S on N's site with added H near the interface of Al2O3 on GaN(0001), depth 4.1 Å in the GaN, Ga-polar (0001) face against Al2O3, interface 1 by HSE06 (remark: one site in one model; not checked against measurements) → binding energy (bound if positive) versus interstitial H at a depth of 5.1 Å in GaN, Fermi energy at the CBM of GaN 0.61 eV
bare Ru(0001), C atom (bonded to 3 H and C; one of 8 alike) of intact adsorbed Ti(OiPr)4, coverage 0.63 per nm² by r2SCAN on r2SCAN+rVV10 geometries → Bader effective charge of carbon in the ground state 0.05 e, net Bader charge of the core-ionized carbon atom, core-hole charge included -1.12 e, Bader electrons gained by the adsorbate upon core-hole creation (overestimates the charge transfer) 0.48, full span of initial-state C 1s XPS shifts within the set of like atoms (highest − lowest) 0.30 eV
aqueous conversion of [Au(C3H2O4)2]⁻ (square planar, singlet, ligand bound by 4 carboxyl O) to [Au(C3H2O4)(C3H3O4)(OH)]⁻ (square planar, singlet, ligand bound by 3 carboxyl O, protonated at carboxyl O), balanced by liquid water; ligand, in any protonation state: malonate by PBE0-D3(BJ)/SMD//B3LYP-D4 with no outer waters (remark: not checked against measurements) → ΔG°(25 °C) 8.9 kJ/mol
near-interface N_O in an a-HfO2/a-InGaZn4O7 stack, 0.2 Å from interface 2 in a-InGaZn4O7, coordinated by 2 Hf and 1 Zn by HSE06 (remark: one site in one model; one charge is only metastable; the glass itself may hold the carrier; this method missed its lab check; includes rebonding) → vertical transition level relative to the a-InGaZn4O7 valence band maximum, q = 0 → +1 0.33 eV, E_relax after vertical transition (0 → +1) 2.18 eV, configuration coordinate displacement ΔQ for the +1/0 transition 8.1 amu^½ Å
bulkward diffusion of F at tetragonal-phase MoSi2(110) (Mo/Si termination), the most weakly bound atom of an adsorbed layer of 5.6 F atoms/nm² (3 per cell), with the others left on the surface, from its most stable site on the surface to that 2.15 to 4.3 Å deep by BEEF-vdW on rescaled rev-vdW-DF2 geometries (remark: not checked against measurements; a lower route may have been missed; the saddle leads to a state with a displaced host atom) → overall energy barrier without zero-point correction 5.30 eV
amorphous InGaZnO_x (In/Ga/Zn molar ratio 2/1/3), In atom (bonded to 6 O; to 5 O without the defect; 3.06 Å from the defect) at interstitial H (charge -1; as a hydroxyl; nearest metals Zn at 2.5 Å, In at 2.7 Å, Zn at 2.7 Å, Zn at 2.8 Å and In at 3.1 Å) by HSE06 on r2SCAN geometries (remark: such values missed their lab check, which had only other elements; a learned potential made the glass; metals trap two of the electrons, and in HSE06 such forms are almost never as stable as charge +1; includes a lasting rearrangement of the glass) → indium-115 quadrupolar coupling C_Q 305 MHz
regular Si-O bond near the interface of nitrided SiO2 on Si0.75Ge0.25(110) strained to Si, 0.0 Å into the amorphous SiO2 from interface 1, total charge 0, reaction: among the atoms of Si-O + H2, a step that breaks H-H and forms Si-H and O-H by r²SCAN (remark: one path at one site in one model; a more direct path may be much lower; not checked against measurements) → transition-state energy, ETS, with the bare neutral site and H2 in the gas phase as the energy zero 2.27 eV
amorphous InGaZnO4 with a surface OH density of 6.9 nm⁻², band of the antisymmetric C-H stretch of CH3 bonded to C (4 modes per cell) at the reacting site before the step O-AlMe(OiPr)* + H2O → O-Al(OH)(OiPr)* + CH4 (earlier: AlMe2(OiPr) monomer binds at O-H and loses Me as CH4), cell area 1.2 nm² by rev-vdW-DF2 (remark: one small patch, and a learned potential made the glass) → mean bond distance of the stretching bonds 1.102 Å
non-crystalline In-Ga oxide of metal composition In:Ga = 2:1, O atom (bonded to 3 In and 1 Ga at 1.91 to 2.27 Å), sample 5, generated by quenching, no defect introduced by r2SCAN with semicore states (remark: such values missed their lab check; a learned potential made the glass) → ¹⁷O quadrupolar coupling constant C_Q -1.72 MHz
diffusion of the pair of substitutional As and a vacancy on Si sites along the Σ3 (112)[1-10] symmetric tilt grain boundary in diamond-cubic Si, charge state of the defect: 0 by HSE06 (remark: not checked against measurements) → change in defect formation energy on segregation from bulk Si (negative values favour segregation) -0.84 eV
gaseous MoCl6, name: molybdenum hexachloride by binary-encounter-Bethe (BEB) theory on G0W0 levels//ωB97X-D3(BJ) (remark: not checked against measurements) → total EI cross section (12 eV) 0.452 Å², total EI cross section (15 eV) 3.80 Å², total EI cross section (20 eV) 10.4 Å², total EI cross section (30 eV) 18.6 Å², total EI cross section (50 eV) 24.8 Å², total EI cross section (70 eV) 25.7 Å²
cassiterite (stannic oxide), Sn-site vacancy (VSn), M_tot = 1 μ_B at q = -3, M_tot = 0 μ_B at q = -4 by r²SCAN (remark: an unsure charge correction; such values missed their lab check) → Franck–Condon shift dFC in charge state -3, from the geometry of charge state -4 0.37 eV, electron–phonon coupling strength (Huang–Rhys factor) in charge state -3, from the geometry of charge state -4 7.5, ħΩ (charge -3, -3/-4 configuration coordinate) 22 meV, Franck–Condon shift dFC in charge state -4, from the geometry of charge state -3 1.09 eV, electron–phonon coupling strength (Huang–Rhys factor) in charge state -4, from the geometry of charge state -3 30, ħΩ (charge -4, -3/-4 configuration coordinate) 31 meV
Si0.5Ge0.5(100)-(2×1):F (one F per dimer atom), etch step (*Ge)(*Si)GeF2 + F2(g) → (*Ge)GeF3 + *SiF (F2 breaking the Ge-Si back bond; once the site has reacted with 1 F2), reacting Ge with initial Ge–F 1.72, 1.78 Å, Ge–Si 2.40 Å and Ge–Ge 2.43 Å, 2.40 Å bond cleaved, 1.22 nm² supercell by r2SCAN+rVV10 (remark: not checked against measurements; one random arrangement of the alloy) → reaction energy at the most favourable site found (product relative to separated reactants) -6.83 eV
pristine RuO2(110) surface, etch step CF4(g) → CF3 (on 1 Ru) + F (on 1 Ru), where the CF3 is held only through its F, with no bond from its C to the surface (CF4 breaking its C-F bond), 1.18 nm² surface cell by r2SCAN+rVV10 (remark: a far lower form of the product probably exists; r2SCAN+rVV10's magnetism here may be an artefact) → zero-point energy correction to the reaction energy, from separated reactants to product -0.04 eV
perovskite SrHfO3 with 1 Bi and 1 Na both substituting for Sr per 8 formula units, lowest-energy config. found, stress σ = 0, s.g. P1 by r2SCAN+rVV10 (remark: not checked against measurements; functionals give different space groups) → O contribution to the valence band maximum 0.85, Bi contribution to the valence band maximum 0.11, Hf weight at the conduction band minimum (CBM) 0.46, Bi weight at the conduction band minimum (CBM) 0.28, O weight at the conduction band minimum (CBM) 0.17, Sr weight at the conduction band minimum (CBM) 0.09
monoclinic hafnium dioxide (P21/c), complex formed by an O-site vacancy and S at the O position (VO–SO), charge -1, spin 1/2, on the O site with 3 Hf at a mean 2.08 Å and the O site with 3 Hf at a mean 2.08 Å, about C1 symmetry, nucleus: Hf with 5 O at 2.12 to 2.37 Å and 1 S at 2.37 Å, with the most spin by HSE06 (remark: hardly checked against measurements for such a metal; this charge is never the stable one; the orbital term is left out, and may be large; the isotropic part lacks core polarization) → ¹⁷⁷Hf isotropic hyperfine parameter a_iso 12.1 MHz, ¹⁷⁷Hf anisotropic hyperfine parameter b (A∥ = a + 2b) -7.59 MHz